{"compound": "Sn4CuPd3Sr2", "space_group": "No. 115", "method": "r2SCAN", "electrons per atom (filled shells, Sn 5p)": 3.0, "band centre from the Fermi level (filled shells, Sn 5p) [eV]": -2.71}